Simulation summary

1. BaCaMgTeO6 in F-43m, cubic: DFT-PBEsol (remark: doubtful) hole mass (harmonic mean over directions) 1.113 m_e